Crystal, Space group, Case, Theory, Remark, Result
gas-phase dissociative electron attachment e⁻ + Se(NEt2)(OH) → Se(NEt2) + OH⁻, -, -, ωB97M-V//ωB97X-D3(BJ), not checked against measurements, thermodynamic threshold energy at 0 K 0.85 eV
cubic BAs, F-43m, "As vacancy, net spin 0 μB at charge +1 and 1 μB at charge 0", DFT-HSE06, "the same atoms are lower as another defect; such barriers missed their lab check, and real ones can be far lower", "classical h⁺ capture barrier (CCD curve crossing, q_initial = 0) 2.09 eV; Marcus barrier for hole capture in charge state 0 2.41 eV"
a single P adatom on bare TaC(100), -, -, transition-state theory on r2SCAN+rVV10, this method missed its lab check on barriers, "surface-diffusion hop rate per path, lowest-barrier direction, 25 °C 5e-05 s⁻¹; surface-diffusion hop rate per path, lowest-barrier direction, 100 °C 0.094 s⁻¹; surface-diffusion hop rate per path, lowest-barrier direction, 250 °C 500 s⁻¹; surface-diffusion hop rate per path, lowest-barrier direction, 400 °C 59000 s⁻¹"
Nb in place of one Mo atom 1.7 Å below the Si-terminated hexagonal MoSi2(10-11) surface, -, -, rev-vdW-DF2, -, h_Nb above the clean-surface top atomic plane -1.54 Å; Nb displacement from the ideal lattice site 0.13 Å; minimum Nb–Si interatomic distance 2.61 Å; net Bader charge of Nb 0.81 e; greatest distance moved by a host atom 0.10 Å